Computed values

Li2CaAg2As2 (space group R-3m)
functional: PET-OMAD-S (machine-learned potential)
bulk modulus: 54 GPa

LaNiZn (space group P-62m)
functional: PBEsol+DMFT
theoretical band gap: 0.00 eV

LiYW2O8 (space group P2/c), neutral tungsten on the yttrium site, 48-atom host supercell
functional: r2SCAN+D3(BJ)
remark: doubtful: differences from other cells or methods may come from unequal k-meshes, smearings or other settings
largest spin moment on one atom: 1.356 μB

Ba2Zn (space group I4/mcm), (101) surface, 5.5 Å film
functional: DFT (PBEsol)
surface energy: 0.40 J/m²

Zn8S7Se (space group P-4m2), cadmium on the zinc site (site 2 of 4), 6.25% Cd substitution
functional: HISS
theoretical widest gap near the Fermi level: 3.504 eV
theoretical gap between filled and empty levels: 3.504 eV

Pb4SnS4Se (space group C2/m), neutral Pb vacancy (next to 6 S), 30-atom cell, from the pure elements
functional: SCAN+rVV10
remark: doubtful: it includes the strain energy of another functional's geometry
defect formation energy: 1.83 eV

MgZn6S3Te4 (space group Cm)
functional: HISS
theoretical widest gap near the Fermi level: 2.413 eV
theoretical gap between filled and empty levels: 2.413 eV

MgAg6Al (space group P4/mmm)
functional: MS1
density of states within about 0.4 eV of the Fermi level: 0.278 states/eV per atom

Bi2Se3O10 (space group C2/c)
functional: r2SCAN+rVV10
remark: doubtful: it includes the strain energy of another functional's geometry
energy of formation: -1.09 eV per atom

Co3N (space group P6322), Sb substituting for Co, 1 in 18
functional: MACE-MPA-0 (machine-learned potential)
substitution energy: 1.56 eV

Pd7Ag6 (10-11) surface (space group R-3m), 4.4-Å-thick slab
functional: DFT (r2SCAN)
surface energy: 1.27 J/m²

CdBr2 (space group R-3m), 2D sheet, layer number N = 1
functional: CHGNet 0.3.0+D3(BJ) (machine-learned potential)
cleavage energy: 0.20 J/m²

WPt5Zn4 (101) surface (space group P4/mmm), 8.3-Å-thick slab
functional: hybrid DFT (HSE06)
density of states within about 0.2 eV of the Fermi level: 0.314 states/eV per atom

geikielite (MgTiO3) (space group R-3), Fe substituting for Mg, 1 in 8
functional: DFT (r2SCAN)
net spin moment of the cell: 4 μB
largest spin moment on one atom: 3.565 μB

TiNb5Ni9 (space group Cm)
functional: r2SCAN+rVV10
energy of formation: -0.13 eV per atom

Ca2RuRhO6 (110) surface (space group C2/m), 11.9-Å-thick slab
functional: DFT (r2SCAN)
remark: doubtful
work function: 4.86 eV

Hf4ZrC5 (space group I4/m)
functional: r2SCAN+SOC
remark: doubtful: it includes the strain energy of another functional's geometry
energy of formation: -1.13 eV per atom

Sr3Sn2O7 (space group Cmcm), germanium on the oxygen site (site 1 of 4), on 1 of 14 sublattice sites
functional: r2SCAN+D3(BJ)-ATM
remark: doubtful
theoretical widest gap near the Fermi level: 0.556 eV

MgPd6Zn5 (space group Cmmm)
functional: DFT (PBEsol)
density of states within about 0.4 eV of the Fermi level: 0.250 states/eV per atom
shear modulus (Hill average): 59.16 GPa
Young's modulus (Hill average): 157.4 GPa
Poisson's ratio (Hill average): 0.331
longitudinal speed of sound in a polycrystal: 4.880 km/s
transverse speed of sound in a polycrystal: 2.454 km/s

Rb2KCoH6 (110) surface (space group Fm-3m), 8.8-Å-thick slab
functional: DFT (r2SCAN)
ionization potential: 2.97 eV

Co4NiAl3 (space group R3m), (11-20) surface, 5.2 Å film
functional: PET-OMat-S (machine-learned potential)
surface energy: 1.72 J/m²

BaGa4O7 (space group P63/m)
functional: DFT (LDA)
hole mass (harmonic mean over directions): 1.709 m_e

CaZnTeO5 (space group C2/c), cadmium on the zinc site, on 1 of 4 sublattice sites
functional: DFT (r2SCAN)
lattice constant b: 9.311 Å
lattice constant c: 7.511 Å
mean distance from the doped site to its 4 nearest neighbours: 2.095 Å
change in volume per atom: 3.200 %

CaGe2P2 (space group R-3m), antimony on the germanium site, on 1 of 14 sublattice sites
functional: r2SCAN+rVV10
density of states within about 0.4 eV of the Fermi level: 0.184 states/eV per atom

Na3Li2RuO4 (space group C2)
functional: DFT (r2SCAN)
energy of formation: -1.57 eV per atom

PdZnF6 (11-20) surface (space group R-3), 7.5-Å-thick slab
functional: HISS
electron affinity: 8.02 eV

KGa (space group Pnma), neutral He interstitial, 32-atom cell, Ga-rich
functional: hybrid DFT (HSE06)
remark: doubtful: it includes the strain energy of another functional's geometry
defect formation energy: 0.31 eV

VOF2 (space group Pnn2), chlorine on the oxygen site, on 1 of 8 sublattice sites
functional: hybrid DFT (HSE06)
theoretical widest gap near the Fermi level: 3.118 eV
theoretical gap between filled and empty levels: 3.118 eV
net spin moment of the cell: 9 μB
largest spin moment on one atom: 1.595 μB

Bi3Te2Se2 (space group C2/m), (110) surface, 4.2 Å film
functional: DFT (r2SCAN)
work function: 4.59 eV

Ta7Ni6 (space group R-3m), (10-11) surface, 4.2 Å film
functional: DFT (r2SCAN)
mean distance to the nearest neighbour: 2.475 Å
distance between the film's outermost nuclei: 3.363 Å
shortest distance between two atoms: 2.358 Å

Ag2Cr2SnS6 (space group C2/m)
functional: PBEsol+DMFT
largest lasting moment of a d shell in the paramagnet: 3.110 μB
largest instantaneous moment of a d shell: 3.323 μB

Ti2MoSb (110) surface (space group P4/mmm), 4.8-Å-thick slab
functional: DFT (PBEsol)
density of states within about 0.2 eV of the Fermi level: 1.129 states/eV per atom